{"compound": "bixbyite In2O3", "space_group": "Ia-3", "system": "Ir on In's site, charge +1, spin 1/2, on the In site with 6 O at a mean 2.18 Å, about Ci symmetry, nucleus: In with 6 O at 2.11 to 2.22 Å, 3.83 Å from the atom with the most spin, mean of 4 alike", "method": "DFT-HSE06", "NQCC of ¹¹⁵In [MHz]": -136, "EFG asymmetry parameter η": 0.38, "spin density integrated over the atom's Voronoi cell [electrons]": 0.001}